Ca2Mg2Au4AlGa (space group C222, no. 21); r2SCAN+D3(BJ); computed band gap: 0.00 eV
Cu3AsS4 (space group P-43m, no. 215), +1% uniaxial strain along [110]; HISS (remark: doubtful); computed band gap: 0.94 eV; vs experimental value: unstrained Cu3AsS4 (phase not stated): band gap = 1.24 eV (298 K)
NaCuSe (space group Cmcm, no. 63), at 8 GPa; HSE06; computed band gap: 2.27 eV
Rb4HCl2Br (space group P2/m), +1% uniaxial strain along [100], other dimensions held; B1WC; computed band gap: 4.60 eV
CsKMnF2Cl4 (space group I-4m2, no. 119); GW (G₀W₀@HSE06); computed band gap: 4.27 eV
Ti2MnFePt4 (space group Cmmm, no. 65); BEEF-vdW; computed band gap: 0.00 eV
Fe5Co (space group P-62m, no. 189); PBEsol; computed band gap: 0.00 eV
TiCuAl3 (space group I4mm, no. 107); HSE06; computed band gap: 0.00 eV
La7In (space group Fm-3m, no. 225); MS0; computed band gap: 0.00 eV
PbCdSnS3 (space group P3m1, no. 156); HSE06; computed band gap: 0.94 eV
PNO (space group Cc); DSH; computed band gap: 8.61 eV
ScAuO2 (space group R-3m, no. 166); WC; computed band gap: 1.80 eV